Within DFT-r2SCAN, Eu4Cd2TlPb in P4/mmm is found to have a states at the Fermi level per eV per atom of its element (Eu 5d) of 0.34, a states at the Fermi level per eV per atom of its element (Eu 4f) of 0.40, a states at the Fermi level per eV per atom of its element (Cd 4d) of 0.005, a states at the Fermi level per eV per atom of its element (Tl 6s) of 0.031, a states at the Fermi level per eV per atom of its element (Tl 6p) of 0.75 and a states at the Fermi level per eV per atom of its element (Pb 6s) of 0.031.
monoclinic Mg4Ga2Al5 in No. 10 was studied in DFT-r2SCAN, where its states at the Fermi level per eV per atom of its element (Ga 4s) equals 0.091, its states at the Fermi level per eV per atom of its element (Ga 4p) equals 0.41 and its states at the Fermi level per eV per atom of its element (Al 3p) equals 0.43.
tetragonal La8PdGe5 in No. 82 was studied in DFT-r2SCAN, where its states at the Fermi level per eV per atom of its element (La 5d) equals 0.45, its states at the Fermi level per eV per atom of its element (La 4f) equals 0.033, its states at the Fermi level per eV per atom of its element (Pd 4d) equals 0.038, its states at the Fermi level per eV per atom of its element (Ge 4s) equals 0.006 and its states at the Fermi level per eV per atom of its element (Ge 4p) equals 0.083.
Within DFT-r2SCAN, orthorhombic Hf6Fe5Cu in No. 71 is found to have a states at the Fermi level per eV per atom of its element (Hf 5d) of 0.38, a states at the Fermi level per eV per atom of its element (Fe 3d) of 0.32 and a states at the Fermi level per eV per atom of its element (Cu 3d) of 0.17.
RbSr3Cu4Cl12 in R32 was studied in r²SCAN+U+rVV10, where its states at the Fermi level per eV per atom of its element (Sr 4d) equals 0.052, its states at the Fermi level per eV per atom of its element (Cu 3d) equals 2.12 and its states at the Fermi level per eV per atom of its element (Cl 3p) equals 0.34.
monoclinic La8FeGa2 in No. 12 was studied in DFT-r2SCAN, where its states at the Fermi level per eV per atom of its element (La 5d) equals 0.69, its states at the Fermi level per eV per atom of its element (La 4f) equals 0.087, its states at the Fermi level per eV per atom of its element (Fe 3d) equals 1.44, its states at the Fermi level per eV per atom of its element (Ga 4s) equals 0.018 and its states at the Fermi level per eV per atom of its element (Ga 4p) equals 0.20.
La3Ni4Sn4 in Immm was studied in DFT-r2SCAN, where its states at the Fermi level per eV per atom of its element (La 5d) equals 0.79, its states at the Fermi level per eV per atom of its element (La 4f) equals 0.076, its states at the Fermi level per eV per atom of its element (Ni 3d) equals 0.72, its states at the Fermi level per eV per atom of its element (Sn 5s) equals 0.020 and its states at the Fermi level per eV per atom of its element (Sn 5p) equals 0.52.
tetragonal Zr3MnPd12 in No. 123 was studied in DFT-r2SCAN, where its states at the Fermi level per eV per atom of its element (Zr 4d) equals 0.24, its states at the Fermi level per eV per atom of its element (Mn 3d) equals 0.14 and its states at the Fermi level per eV per atom of its element (Pd 4d) equals 0.075.
orthorhombic Sc14HfNb in No. 38 was studied in DFT-r2SCAN, where its states at the Fermi level per eV per atom of its element (Sc 3d) equals 0.90, its states at the Fermi level per eV per atom of its element (Hf 5d) equals 0.70 and its states at the Fermi level per eV per atom of its element (Nb 4d) equals 0.80.
Within DFT-r2SCAN, monoclinic Y2Pt6Ga in No. 12 is found to have a states at the Fermi level per eV per atom of its element (Y 4d) of 0.39, a states at the Fermi level per eV per atom of its element (Pt 5d) of 0.32, a states at the Fermi level per eV per atom of its element (Ga 4s) of 0.066 and a states at the Fermi level per eV per atom of its element (Ga 4p) of 0.28.
Within DFT-r2SCAN, hexagonal Ni3Cu3Zn2B in No. 189 is found to have a states at the Fermi level per eV per atom of its element (Ni 3d) of 0.60, a states at the Fermi level per eV per atom of its element (Cu 3d) of 0.096, a states at the Fermi level per eV per atom of its element (Zn 3d) of 0.009 and a states at the Fermi level per eV per atom of its element (B 2p) of 0.25.
tetragonal Ti4PdCu in No. 123 was studied in DFT-r2SCAN, where its states at the Fermi level per eV per atom of its element (Ti 3d) equals 0.40, its states at the Fermi level per eV per atom of its element (Pd 4d) equals 0.19 and its states at the Fermi level per eV per atom of its element (Cu 3d) equals 0.050.
Within r²SCAN+rVV10, Ba2NiBiN in P4/mmm is found to have a states at the Fermi level per eV per atom of its element (Ba 5d) of 0.16, a states at the Fermi level per eV per atom of its element (Ni 3d) of 0.61, a states at the Fermi level per eV per atom of its element (Bi 6s) of 0.011, a states at the Fermi level per eV per atom of its element (Bi 6p) of 0.25 and a states at the Fermi level per eV per atom of its element (N 2p) of 0.37.
orthorhombic Sc2ZrAg in No. 44 was studied in DFT-r2SCAN, where its states at the Fermi level per eV per atom of its element (Sc 3d) equals 0.60, its states at the Fermi level per eV per atom of its element (Zr 4d) equals 1.17 and its states at the Fermi level per eV per atom of its element (Ag 4d) equals 0.077.
tetragonal ScHfRu2 in No. 123 was studied in DFT-r2SCAN, where its states at the Fermi level per eV per atom of its element (Sc 3d) equals 0.27, its states at the Fermi level per eV per atom of its element (Hf 5d) equals 0.34 and its states at the Fermi level per eV per atom of its element (Ru 4d) equals 0.27.
orthorhombic Cu2HgSnTe2S2 in No. 42 was studied in r²SCAN+rVV10, where its states at the Fermi level per eV per atom of its element (Cu 3d) equals 0.041, its states at the Fermi level per eV per atom of its element (Hg 5d) equals 0.003, its states at the Fermi level per eV per atom of its element (Sn 5s) equals 0.008, its states at the Fermi level per eV per atom of its element (Sn 5p) equals 0.005, its states at the Fermi level per eV per atom of its element (Te 5s) equals 0.00 and its states at the Fermi level per eV per atom of its element (Te 5p) equals 0.067.